Q: What does an optimally tuned hybrid (PBE-based, with a spin-orbit correction) give for monoclinic ZrAgCsS3 in P21/m?
A: The calculated excess of the least direct gap over the band gap, by the optimally tuned hybrid is 0.12 eV.

Task: estimate the an optimally tuned hybrid (PBE-based, with a spin-orbit correction) result for monoclinic TiAlRbO4 in P21/m.
Answer: calculated excess of the least direct gap over the band gap, by the optimally tuned hybrid 0.03 eV

Task: estimate the an optimally tuned hybrid (PBE-based) result for chalcopyrite beryllium silicon nitride in I-42d.
Answer: calculated excess of the least direct gap over the band gap, by the optimally tuned hybrid 0.00 eV, tuned share of exact exchange at short range 29.7 % and spread of the Wannier function that it's tuned on 1.21 Å²

Q: What does an optimally tuned hybrid (PBE-based, with a spin-orbit correction) give for triclinic Rb3Ba5TiNb2VO17 in P1?
A: The calculated excess of the least direct gap over the band gap, by the optimally tuned hybrid is 0.01 eV.

Task: estimate the an optimally tuned hybrid (PBE-based, with a spin-orbit correction) result for CdSiP2 in I-42d.
Answer: calculated excess of the least direct gap over the band gap, by the optimally tuned hybrid 0.00 eV

Q: What does an optimally tuned hybrid (PBE-based, with a spin-orbit correction) give for rhombohedral TlAsO3 in R-3?
A: The calculated excess of the least direct gap over the band gap, by the optimally tuned hybrid is 0.19 eV.

Task: estimate the an optimally tuned hybrid (PBE-based, with a spin-orbit correction) result for orthorhombic trilithium tantalate in Pmn21.
Answer: calculated excess of the least direct gap over the band gap, by the optimally tuned hybrid 0.24 eV

Task: estimate the an optimally tuned hybrid (PBE-based, with a spin-orbit correction) result for monoclinic Al2Ga4AuAg2Li3O12 in C2/m.
Answer: calculated excess of the least direct gap over the band gap, by the optimally tuned hybrid 0.02 eV

Q: What does an optimally tuned hybrid (PBE-based) give for rhombohedral Be12MgC5N2 in R-3m?
A: The calculated excess of the least direct gap over the band gap, by the optimally tuned hybrid is 2.13 eV, the tuned share of exact exchange at short range is 26.1 % and the spread of the Wannier function that it's tuned on is 1.90 Å².

Task: estimate the an optimally tuned hybrid (PBE-based, with a spin-orbit correction) result for orthorhombic Zn3MgO4 in Cmcm.
Answer: calculated excess of the least direct gap over the band gap, by the optimally tuned hybrid 0.00 eV

Task: estimate the an optimally tuned hybrid (PBE-based, with a spin-orbit correction) result for BaAu2O4 in I41/a.
Answer: calculated excess of the least direct gap over the band gap, by the optimally tuned hybrid 0.01 eV

Task: estimate the an optimally tuned hybrid (PBE-based, with a spin-orbit correction) result for Cd2ZnSe3 in Cc.
Answer: calculated excess of the least direct gap over the band gap, by the optimally tuned hybrid 0.00 eV